Computed values

Formula & Symmetry & Case & Method & Lattice constant a [Å] & Lattice constant c [Å] & Mean distance from the doped site to its 6 nearest neighbours [Å] & Change in volume per atom [%] \\
\hline
InGaO3 & R3c & Zn substituting for Ga, 25% Zn & PBEsol & 5.273 & 13.91 & 2.089 & 1.267 \\